Simulation summary

formula; space group; method; bulk modulus [GPa]
Sn2CdNa6; C2/m; MACE-MPA-0 (machine-learned potential); 17